Simulation summary

amorphous Si3N4 with 4.3 NH2 and 4.3 NH per nm², carrying the product of Ru(tmm)(CO)3 → Ru(tmm)(CO)2* + CO, reaction Ru(tmm)(CO)2* + H2 → Ru(tmm)(CO)2(H2) (which leaves the surface), 1.16 nm² of surface per supercell | ωB97M-V//r²SCAN+rVV10 (remark: not checked against measurements; a higher saddle may lie on the way; its edge-sharing tetrahedra may be unusually reactive; one patch of a glass that a learned potential made; the slab has a lower form) | activation energy from the adsorbed state 1.02 eV | ETS relative to the separated reactants 0.90 eV
otherwise H-covered 4H-SiC(000-1) with bilayer steps, reaction NH3(g) → NH2* + H* (dissociative adsorption; NH2 goes to the Si atom and H to the C atom) at an atom of a step's edge and a top atom bonded to it (bare Si and bare C), 2.62 nm² cell | rev-vdW-DF2//r²SCAN+rVV10 (remark: r2SCAN+rVV10 missed its lab check on barriers) | activation barrier relative to the adsorbed state 0.51 eV | ETS relative to separated reactants -0.78 eV | energy barrier of the reverse step 2.32 eV